Computed values

At the a search for surface states (r²SCAN+rVV10) level, CdSc2Se4 in Fd-3m shows a calculated reach of empty surface states into the gap of 0.00 eV, a calculated reach of filled surface states into the gap of 0.20 eV and a calculated part of the gap that surface states fill of 0.20 eV. According to HSE06+D3, Bi2SeS2 in Pnma has a calculated least direct gap of 1.51 eV, a calculated band gap with spin-orbit coupling of 1.04 eV, a density of 7.59 g/cm³ and an energy above competing phases of 0 meV/atom.